First-principles data

With DFT (r2SCAN), we obtain for the (101) surface of Lu2Sc3O7 [Cm] a surface energy of 1.20 J/m2. With hybrid DFT (HSE06), we obtain for Hf2N2Te [P21/m] a calculated band gap of 1.78 eV. Calculations on K5Th4Ir12Si12 [No. 65] with r2SCAN+rVV10 yield a density of 7.98 g/cm³, an energy above competing phases of 23 meV/atom, a cohesive energy of 6.28 eV/atom and a states at Fermi level of 0.42 per eV per atom. Calculations on a (001)-oriented surface of Ir2(SO4)3 (iridium(III) sulfate) [No. 14] with DFT (r2SCAN) yield a surface energy of 0.69 J/m2.